With rev-vdW-DF2, we obtain for CdPbO₂ [P4mm] (constrained to the MgPbO₂ lattice) a mean nearest-neighbour distance of 2.260 Å and an average Cd-site bond length (4 nearest neighbors) of 2.207 Å.

Calculations on PdNi₃Si₄ [Pm] with GFN1-xTB (tight binding) (remark: doubtful: it relaxed to a cell whose proportions differ from the given one's by over 8%) yield a GH of 28.89 GPa and an isotropic Young's modulus in the Voigt–Reuss–Hill (VRH) scheme of 79.18 GPa.